Calculated properties

Q: What does transition-state theory on rev-vdW-DF2//r²SCAN+rVV10 give for the reaction MoO2Br* + H2 → MoHO2* + HBr on amorphous SiO2 with 4.1 OH/nm², functionalized by O-H* + MoO2Br2 → O-MoO2Br* + HBr (1.45 nm² slab cell, gas phase at 10 Pa) (remark: not checked against measurements; one patch of a glass that a learned potential made; the reference surface relaxed to a lower form; the slab has a lower form)?
A: The Arrhenius activation energy of desorption of the gaseous product (250 °C) is 0.24 eV and the log10 of the rate constant of desorption of the gaseous product in s⁻¹ (250 °C) is 12.8.

Q: What does r²SCAN + a wind-force scattering model give for the vacancy-mediated Al self-diffusion jump in OsAl (Pm-3m, No. 221) (jump vector (1, 0, 0) in fractional coordinates, jump length 3 Å) (remark: this method missed its lab check; its sign is often wrong in transition metals)?
A: The electron-wind coefficient K, the wind's effective charge times the resistivity (negative if pushed along the electron flow) (current along the jump) is 82 μΩ cm.

Q: What does r²SCAN + transition-state theory give for V_O defect in amorphous In-Ga oxide, In/Ga = 1/5 (structure 7, 180 atoms per cell) (remark: a learned potential made the glass; not checked against measurements)?
A: The log10 of the defect's diffusivity in cm²/s (at 100 °C, Fermi level at the conduction band minimum, with trapping at charge 0) is -21.1, the log10 of the defect's diffusivity in cm²/s (at 200 °C, Fermi level at the conduction band minimum, with trapping at charge 0) is -17.2, the log10 of the defect's diffusivity in cm²/s (at 300 °C, Fermi level at the conduction band minimum, with trapping at charge 0) is -14.7 and the log10 of the defect's diffusivity in cm²/s (at 400 °C, Fermi level at the conduction band minimum, with trapping at charge 0) is -12.9.

Task: estimate the r²SCAN+rVV10 result for TiI4 adsorbed on the bare (111) facet of Ir (non-dissociative adsorption, θ = 0.98 nm⁻²) (remark: partly dissociated, with a bond stretched by over 18%; at best metastable, as a reacted form is lower in r2SCAN+rVV10).
Answer: deformation energy of the surface 0.33 eV, deformation energy of the adsorbate 3.72 eV, interaction energy of the deformed adsorbate and surface -8.54 eV, nonlocal dispersion term of the adsorption energy -1.36 eV, zero-point energy change on adsorption 0.00 eV and highest harmonic wavenumber of the adsorbate 291 cm-1

Q: What does r²SCAN+rVV10 give for tricarbonyl(cycloheptatriene)molybdenum adsorbed on a full inhibitor layer of trimethoxy(propyl)silane (bound by Si(nPr)(OMe)3 → SiC5H13O2* + CH2O* + ½ H2; 2.0 per nm²) on bare W(110) (1.48 nm² cell)?
A: The shortest distance from the molecule's H to an inhibitor's H is 1.99 Å, the height of the precursor's Mo above the undisturbed layer's top heavy atom is 0.7 Å and the net Bader charge of the adsorbed molecule is -0.07 e.

Q: What does rev-vdW-DF2 give for C6H6 adsorbed on Si-terminated tetragonal MoSi2(112) (slab cell with a surface area of 1.24 nm²) (remark: not checked against measurements)?
A: The mean adsorption energy per adsorbate (negative if bound) (0.8 per nm²) is -0.87 eV and the mean adsorption energy per adsorbate (negative if bound) (1.6 per nm²) is -0.75 eV.

Q: What does PBE0-D3(BJ)/SMD//B3LYP-D4 with no outer waters give for the reaction [Hg(H2O)6]²⁺ + NO3⁻ ⇌ [Hg(NO3)(H2O)5]⁺ + H2O in aqueous solution (ligand, in any protonation state: nitrate) (remark: the same calculation in ωB97M-V/SMD missed its lab check; the method's mean absolute error on like measurements is 8.8 log units)?
A: The log10 of the binding constant at 25 °C is 1.3.

Q: What does rev-vdW-DF2 give for InEt3 adsorbed on bare Cu(111) (coverage 0.67 per nm², reacted: split into InC4H10 (on Cu) and C2H5 (on Cu), 1 In-C bond opened) (remark: the same calculation in r2SCAN+rVV10 missed its lab check; other products may be lower)?
A: The reactive adsorption energy from the gas (negative if exothermic) is -1.57 eV.